Within GFN1-xTB (tight binding), Cd1 Pd7 (Fm-3m) (-2.4% uniaxial strain parallel to [110]) is found to have a volume per atom of 15.9 Å^3/atom. ZnInGaSe4 (I-4) was studied in r2SCAN+D3(BJ)-ATM, where its directionally averaged hole effective mass (harmonic mean) equals 0.325 m₀, its highest zone-center phonon frequency of the computed cell equals 262.3 cm⁻¹ and its ΔE_mix vs. I-42m ZnIn2Se4 and I-42m ZnGa2Se4 equals -1.756 meV atom⁻¹. Within PET-MAD-S 1.6 (machine-learned potential), Ti2Rh (I4/mmm) (-3% uniaxial strain along [001], other dimensions held) (remark: without LO-TO splitting) is found to have a top zone-centre optical mode of 351 cm⁻¹. Ga1 O4 Ta1 (F-43m) was studied in MS-B86bl, where its volume per atom equals 25.3 Å^3/atom. Fe1 In1 La2 O6 (R-3) was studied in PBEsol (remark: not the ground state; doubtful), where its directionally averaged hole effective mass (harmonic mean) equals 1.049 m₀. When unstrained TiO2 (anatase, I41/amd) is measured, the electronic permittivity is 6.25 (at 600 nm) and the refractive index is 2.5 (visible light, approximate average value). anatase (TiO2) (+0.75% uniaxial strain parallel to [100]) was studied in r2SCAN, where its lowest ω_opt(Γ) (< 0 if imaginary) equals 125.7 cm⁻¹, its average ε_∞ equals 6.020 and its isotropically averaged refractive index n(λ → ∞) equals 2.454. Pb1 Sn2 Te3 (P-3m1) was studied in PBEsol, where its Voigt–Reuss–Hill shear modulus equals 30.13 GPa, its E_Hill equals 74.31 GPa, its elastic tensor component C11 equals 84.94 GPa, its elastic tensor component C12 equals 18.64 GPa, its elastic tensor component C13 equals 35.36 GPa and its elastic tensor component C33 equals 69.23 GPa. Nb3 Pd1 (Pm-3n) was studied in TM, where its calculated bandgap energy equals 0.00 eV. Cs5 Cu1 O2 Te1 (P4/mmm) was studied in GAM, where its bulk modulus B equals 16 GPa. Cd1 Mg1 O7 Zn5 (Cm) was studied in MACE-MPA-0 (machine-learned potential), where its lowest ω_opt(Γ) (< 0 if imaginary) equals 48.95 cm⁻¹. Nb2 Ta1 W3 (Cmm2) was studied in PET-MAD-S 1.6 (machine-learned potential) (remark: without LO-TO splitting), where its top zone-centre optical mode equals 188 cm⁻¹. Within r2SCAN, Zr3C2 (R3m) is found to have a mean density of states in a window of roughly ±0.2 eV centred on E_F of 0.599 states/eV per atom, an intraband plasma frequency ω_p (isotropic average) of 2.660 eV, a free-carrier plasma energy in the ab plane of 2.962 eV, a c-axis unscreened plasma energy of 1.918 eV, a ρ × λ (directional average) of 26.26 10⁻¹⁶ Ω m² and an in-plane ρλ product of 22.14 10⁻¹⁶ Ω m². HfRuTi2N2 (Pm) was studied in r2SCAN, where its volume per atom equals 12.6 Å^3/atom. Within PBEsol, Au1 Cu1 Zr2 (Pmm2) is found to have a calculated bandgap energy of 0.00 eV. Ti6Nb2PdPt3 (I4mm) was studied in PBEsol (remark: doubtful: the cell and its end members may not have kept one structure), where its ΔE_mix vs. P4/mmm Ti3NbPd2 and P4/mmm Ti3NbPt2 equals -7.049 meV atom⁻¹. Bi2 Na1 O6 Ta1 (R3) (biaxially strained by -3% in the (10-10) plane) was studied in LDA, where its calculated bandgap energy equals 2.90 eV.